Calculated properties

crystal & space group & system & method & remark & formation energy [eV] \\
\hline
Cs2 Mn3 Te4 & Ibam, orthorhombic & neutral vacant Mn site (site 2 of 2), 36-atom supercell, referenced to the pure elements & DFT-PBEsol & not the ground state; doubtful: it relaxed to a cell whose proportions differ from the given one's by over 8% & 0.04 \\
Cd2 Hg3 S6 Zn1 & P3m1, trigonal & neutral Cd antisite on the Zn site, 48-atom supercell, referenced to the pure elements & vdW-DF-cx & doubtful: it includes the strain energy of another functional's geometry & 0.06 \\
Mg1 Ti1 Zr2 & P4/mmm, tetragonal & neutral H interstitial defect, 36-atom supercell, referenced to the pure elements & DFT-HSE06 & doubtful: it includes the strain energy of another functional's geometry & -0.86 \\
Co6 Nb1 Ti1 & Fm3̄m, cubic & neutral H interstitial defect, 32-atom supercell, referenced to the pure elements & TM & doubtful: it includes the strain energy of another functional's geometry & -0.37 \\
Co1 I3 & C2/m, monoclinic & neutral H interstitial defect, iodine-rich, 32 atoms/cell & DFT-r2SCAN & doubtful: it includes the strain energy of another functional's geometry & 0.90 \\
Cd2SSe & R3m & neutral Se-on-S antisite (site 1 of 4), 48-atom cell, from the pure elements & DFT-r2SCAN & - & 0.10 \\
Au2 Cu4 Pt1 & I4/mmm, tetragonal & neutral interstitial Cu, 28-atom supercell, referenced to the pure elements & r²SCAN+SOC & doubtful: it includes the strain energy of another functional's geometry & -0.40 \\
Hf1 Pd1 Si1 & Pnma, orthorhombic & neutral Si antisite on the Pd site, 24-atom supercell, referenced to the pure elements & SevenNet-l3i5 (machine-learned potential) & - & 1.43 \\
Pd1 Sn1 Y1 & P31m, trigonal & neutral Pd antisite on the Y site, 27-atom supercell, referenced to the pure elements & DFT-r2SCAN & - & 2.74 \\
Al1 In4 N6 Sc1 & C2, monoclinic & neutral Sc antisite on the In site (site 4 of 4), 36-atom supercell, referenced to the pure elements & DFT-HSE06 & - & -3.69 \\
La2 P3 Pd4 & C2, monoclinic & neutral vacant Pd site (4-fold site), 36-atom supercell, referenced to the pure elements & DFT-HSE06 & doubtful: it includes the strain energy of another functional's geometry & 1.98 \\
Cu1 Ga1 O6 Si2 & R3, rhombohedral & neutral Cu antisite on the Ga site, 40-atom supercell, referenced to the pure elements & PBEsol+D3(BJ) & doubtful: it includes the strain energy of another functional's geometry & 2.04 \\
La2PdCu3Ge4 & P-4m2 & neutral Ge vacancy (site 2 of 3), 30-atom cell, from the pure elements & DFT-HSE06 & doubtful: it includes the strain energy of another functional's geometry & 1.07 \\
Be1 Cd3 Te6 Zn2 & P1, triclinic & neutral Cd antisite on the Te site (site 4 of 6), 24-atom supercell, referenced to the pure elements & DFT-PBEsol & - & 2.91 \\
Mo1 Na1 O2 & P1̄, triclinic & neutral vacant Na site (site 1 of 2), 32-atom supercell, referenced to the pure elements & DFT-PBEsol & - & 0.69 \\
C4 Nb1 Si2 W1 & P3m1, trigonal & neutral vacant Si site (site 1 of 2), 32-atom supercell, referenced to the pure elements & r²SCAN+SOC & - & 6.02 \\
V4InAlC2 & P-6m2 & neutral In-on-Al antisite, 32-atom cell, from the pure elements & r²SCAN+SOC & doubtful: it includes the strain energy of another functional's geometry & 0.66 \\
CaMo2O4 & Cmcm & neutral O interstitial, 42-atom cell, from the pure elements & AM05 & doubtful: it includes the strain energy of another functional's geometry & -1.35 \\
Nb3Ni & Pm-3n & neutral Nb vacancy, 32-atom cell, Ni-rich & BEEF-vdW & doubtful: it includes the strain energy of another functional's geometry & 2.16 \\
C2 N4 Nb1 Ti5 & P3m1, trigonal & neutral vacant Ti site (site 5 of 5), 48-atom supercell, referenced to the pure elements & SG4 & doubtful: it includes the strain energy of another functional's geometry & 6.59 \\
Ba7 Bi3 O2 & I4/mmm, tetragonal & neutral vacant O site, 24-atom supercell, referenced to the pure elements & DFT-PBEsol & - & 6.32 \\
Bi1 Sb5 Se2 Te7 & P3m1, trigonal & neutral vacant Sb site (site 5 of 5), 45-atom supercell, referenced to the pure elements & rev-vdW-DF2 & doubtful: it includes the strain energy of another functional's geometry & 1.44 \\
Ga1 In3 Mg2 O8 & R3̄m, rhombohedral & neutral Ga antisite on the In site, 56-atom supercell, referenced to the pure elements & PET-OMat-S (machine-learned potential) & - & -0.72 \\
C2 Ge5 Si9 & Pmm2, orthorhombic & neutral vacant Si site (site 6 of 6), 32-atom supercell, referenced to the pure elements & PET-OMat-S (machine-learned potential) & - & 2.61 \\
Mn1 N3 Sr3 & Cmcm, orthorhombic & neutral vacant Sr site (site 2 of 2), 28-atom supercell, referenced to the pure elements & r²SCAN+rVV10 & doubtful: it includes the strain energy of another functional's geometry & 2.68 \\
Ga1 N6 Sc3 Y2 & C2/m, monoclinic & neutral vacant Sc site (site 2 of 2), 36-atom supercell, referenced to the pure elements & DFT-HSE06 & doubtful: it includes the strain energy of another functional's geometry & 11.05 \\
Ag3 Al5 & P4mm, tetragonal & neutral vacant Ag site (site 3 of 3), aluminum-rich, 32 atoms/cell & DFT-r2SCAN & - & 0.60 \\
Ag3 Mn1 O8 P2 & P1̄, triclinic & neutral vacant O site (site 4 of 4), 42-atom supercell, referenced to the pure elements & r²SCAN+rVV10 & doubtful: it includes the strain energy of another functional's geometry & 4.04 \\
MgLaPt & P31m & neutral C interstitial, 27-atom cell, from the pure elements & rev-vdW-DF2 & doubtful: it includes the strain energy of another functional's geometry & 1.57 \\
Pb8 S5 Se5 Sn2 & P1̄, triclinic & neutral Sn antisite on the Pb site (site 4 of 4), 40-atom supercell, referenced to the pure elements & DFT-HSE06 & doubtful: it includes the strain energy of another functional's geometry & 0.47 \\
Mo2 Si6 Ta1 & C222, orthorhombic & neutral vacant Mo site, 36-atom supercell, referenced to the pure elements & DFT-HSE06 & doubtful: it includes the strain energy of another functional's geometry & 3.54 \\
Ga1 Sr1 Zn1 & Imm2, orthorhombic & neutral Ar interstitial defect, 24-atom supercell, referenced to the pure elements & DFT-r2SCAN & - & 3.69 \\